Computed values

Calculations on As replacing O (As_{O}) in wurtzite ZnO (spin state with total moment 1 μB for defect charge +4 and 0 μB for defect charge +3) with r2SCAN (remark: it has rearranged away from the named sites; one charge is never the lowest (negative U); the same atoms are lower as another defect; an unsure charge correction; one charge would lose its carrier to a band; from an extrapolated curve; such values missed their lab check) yield a lattice relaxation energy in charge state +4, starting from the relaxed structure of charge state +3 of 0.73 eV and a mean number of phonons emitted (Huang–Rhys factor) on relaxing in charge state +4 from the charge +3 geometry of 31.
Calculations on Ca on Hf's site next to interstitial H in monoclinic HfO2 in P21/c (net spin 0 μB at charge +1 and 1 μB at charge 0, in a metastable form at charge 0) with HSE06 (remark: one charge is never the lowest (negative U); from an extrapolated curve; such values missed their lab check) yield a lattice relaxation energy in charge state +1, starting from the relaxed structure of charge state 0 of 2.91 eV.
Calculations on Te replacing O (Te_{O}) in sapphire (Al2O3) (spin state with total moment 0 μB for defect charge +6 and 1 μB for defect charge +5) with r2SCAN (remark: it has rearranged away from the named sites; the same atoms are lower as another defect; an unsure charge correction; such values missed their lab check) yield a lattice relaxation energy in charge state +6, starting from the relaxed structure of charge state +5 of 1.33 eV, a mean number of phonons emitted (Huang–Rhys factor) on relaxing in charge state +6 from the charge +5 geometry of 35, an effective vibrational energy ħΩ of the charge +6 state along the +6/+5 configuration coordinate of 30 meV, a lattice relaxation energy in charge state +5, starting from the relaxed structure of charge state +6 of 1.87 eV, a mean number of phonons emitted (Huang–Rhys factor) on relaxing in charge state +5 from the charge +6 geometry of 56 and an effective vibrational energy ħΩ of the charge +5 state along the +6/+5 configuration coordinate of 28 meV.
With HISS, we obtain for the complex formed by Cl replacing C and the F interstitial (Cl_{C}–F_{i}) in 4H-SiC in No. 186 (at a cubic (k) C lattice site, total spin moment 0 μB in the +2 charge state and 1 μB in the +1 charge state) (remark: such values missed their lab check) a lattice relaxation energy in charge state +2, starting from the relaxed structure of charge state +1 of 0.79 eV, a mean number of phonons emitted (Huang–Rhys factor) on relaxing in charge state +2 from the charge +1 geometry of 15, an effective vibrational energy ħΩ of the charge +2 state along the +2/+1 configuration coordinate of 50 meV, a lattice relaxation energy in charge state +1, starting from the relaxed structure of charge state +2 of 0.45 eV, a mean number of phonons emitted (Huang–Rhys factor) on relaxing in charge state +1 from the charge +2 geometry of 9.1 and an effective vibrational energy ħΩ of the charge +1 state along the +2/+1 configuration coordinate of 43 meV.